Q: What does optB88-vdW//rev-vdW-DF2 give for adsorbed CO on Ru(0001) with preadsorbed N at 5.9 atoms/nm² (A = 1.02 nm²) (remark: the same calculation in rev-vdW-DF2 missed its lab check on clean surfaces)?
A: The adsorption energy (negative if bound) is -1.87 eV and the change in adsorption energy from the clean surface (positive if weaker) is 0.11 eV.

Q: What does a collision-limit estimate on r²SCAN-D4//PBE0-D3(BJ) give for the gas-phase reaction BMe(OMe)2 → B(OMe)2 + Me (remark: not checked against measurements)?
A: The log10 of an upper bound on the high-pressure rate constant in s⁻¹ (200 °C) is -26.9, the log10 of an upper bound on the high-pressure rate constant in s⁻¹ (300 °C) is -19.0 and the log10 of an upper bound on the high-pressure rate constant in s⁻¹ (400 °C) is -13.4.